{"formula": "KCo₂In₉", "sg": "P6/mmm", "xc": "r²SCAN", "incompressibility [GPa]": 57}
{"formula": "Fe₂CoNi", "sg": "Fm3̄m", "xc": "r²SCAN", "incompressibility [GPa]": 188}
{"formula": "CmTa₄C₅", "sg": "R3̄m", "xc": "r²SCAN", "incompressibility [GPa]": 276}
{"formula": "Si₅B₂Se", "sg": "I4̄2m", "xc": "GGA-PBE", "incompressibility [GPa]": 102}
{"formula": "Lu₂Ti₂BS₃", "sg": "P3̄m1", "xc": "GGA-PBE", "incompressibility [GPa]": 115}
{"formula": "BaLaAgTe₃", "sg": "Cmcm", "xc": "r²SCAN+rVV10", "incompressibility [GPa]": 37}
{"formula": "KBaAg₂Te₄", "sg": "P4mm", "xc": "r²SCAN+rVV10", "incompressibility [GPa]": 33}
{"formula": "Zr₆Co₂Cu", "sg": "I4/mcm", "case": "without spin polarization", "xc": "r²SCAN", "incompressibility [GPa]": 120}
{"formula": "LiZnAlF₆", "sg": "P3̄1c", "xc": "r²SCAN", "incompressibility [GPa]": 100}
{"formula": "Li₄Ti₃Cl₈", "sg": "R3m", "case": "without spin polarization", "xc": "r²SCAN", "incompressibility [GPa]": 41}
{"formula": "BaIr2As2", "sg": "I4/mmm", "xc": "r²SCAN", "incompressibility [GPa]": 96}
{"formula": "Ti₃Ni₃BeSi₂", "sg": "P6̄2m", "xc": "r²SCAN", "incompressibility [GPa]": 179}